DFT results

PBEsol gives a two-dimensional (2D) nanosheet of W$_{2}$S$_{3}$Se in Cm (1-layer slab) (remark: doubtful) a CBM depth below vacuum of 3.8 eV.

In the lab, Si3N4 (amorphous) shows an electron affinity of 2.1 eV. HSE06@PBE predicts that a (0001)-oriented surface of β-silicon nitride in P6$_{3}$/m (t$_{film}$ = 7.3 Å) has a CBM depth below vacuum of 3.4 eV.

HSE06 predicts that the (110) surface of zinc-blende SiGe in F-43m (9.9 Å film, hydrogen-capped) has a CBM depth below vacuum of 3.1 eV.

HSE06 predicts that a (100)-oriented surface of In$_{3}$PAs$_{2}$ in Imm2 (t$_{film}$ = 8.5 Å) has a CBM depth below vacuum of 3.7 eV.

PBE predicts that a (10-10) film of BP (about 8 Å thick) has a CBM depth below vacuum of 4.5 eV.

PBE0@PBE predicts that a (100)-oriented surface of Cs$_{3}$BrI$_{2}$ in Cmmm (t$_{film}$ = 6.3 Å) has a CBM depth below vacuum of 0.9 eV.

PBE+D3(BJ) gives a sheet of In2SeS in P3m1 (3 layers) (remark: doubtful) a CBM depth below vacuum of 4.9 eV.

Experimentally, BN (cubic, F-43m) has an electron affinity of -0.3 eV. PBE gives the (110) surface of BN in F-43m (7.7 Å film) a CBM depth below vacuum of 4.1 eV.

PBEsol predicts that a (110)-oriented surface of Cs$_{2}$PdPt$_{2}$Se$_{4}$ in Fmmm (t$_{film}$ = 5.7 Å) (remark: doubtful: the cells may differ in a second way, such as a distortion that only some of them made, so their differences needn't come from the stated change) has a CBM depth below vacuum of 3.2 eV.

LDA predicts that a two-dimensional (2D) nanosheet of MgAu$_{2}$SiS$_{4}$ in Pmn2$_{1}$ (2 layers thick) has a CBM depth below vacuum of 3.8 eV.

PBEsol predicts that a (100)-oriented surface of RbAuS in Cmcm (t$_{film}$ = 6.6 Å) has a CBM depth below vacuum of 2.4 eV.

HSE06@PBE gives a sheet of SnPtS4 in P2/m (3 layers) a CBM depth below vacuum of 4.7 eV.

PBE gives a (100)-oriented surface of InGa$_{2}$P$_{3}$ in Imm2 (t$_{film}$ = 7.9 Å) a CBM depth below vacuum of 4.0 eV.

PBE gives the (110) surface of chalcopyrite ZnSnAs2 in I-42d (6.2 Å film) a CBM depth below vacuum of 4.8 eV.

HSE06@PBE predicts that a two-dimensional (2D) nanosheet of Bi$_{3}$SbTe$_{6}$ in Pm (2 layers thick) has a CBM depth below vacuum of 4.2 eV.

PBE0@PBE predicts that a (110)-oriented surface of Rb$_{4}$HCl$_{3}$ in P4/mmm (t$_{film}$ = 6.5 Å) has a CBM depth below vacuum of 0.5 eV.